First-principles data

double perovskite CaHe$_{2}$ZrF$_{6}$(1 1 0) surface, thickness t = 12.1 Å by HSE → average nearest-neighbor distance 2.227 Å, extent of the slab's atomic coordinates along the surface normal 12.07 Å, smallest interatomic separation 1.907 Å
Hf3TaS4Se4 in Cm, neutral Se vacancy (site 4 of 4), 24-atom cell, from the pure elements by rVV10 → E$_{f}$ 3.5 eV
Sr$_{5}$O$_{4}$(0 0 1) surface in I4/m, thickness t = 10.4 Å by HSE → calculated bandgap 0.7 eV
PtSbSe(0 1 0) surface in Pmn2$_{1}$, thickness t = 15.5 Å by HSEsol (remark: doubtful: it includes the strain energy of another functional's geometry) → surface energy per unit area 1.4 J/m²
ScTi2PtN in I4/mcm, (100) surface, 8.5 Å film by r2SCAN+SOC → work function 3.0 eV
BeFr$_{2}$Se$_{2}$ in Ibam, $\mathrm{Al_{Be}}$ center, sublattice concentration 1/6 by r²SCAN → energy of substitution 1.0 eV
AlCu$_{3}$La$_{3}$ in P2$_{1}$/m, neutral $\mathrm{V_{La}}$ center (15-fold site), pure-element reservoirs, 28-atom supercell by GGA-PBEsol → E$_{f}$ 2.2 eV
MnAu2Ag in I-4m2, (100) surface, 8.0 Å film by r²SCAN → average nearest-neighbor distance 2.804 Å, extent of the slab's atomic coordinates along the surface normal 6.175 Å, smallest interatomic separation 2.779 Å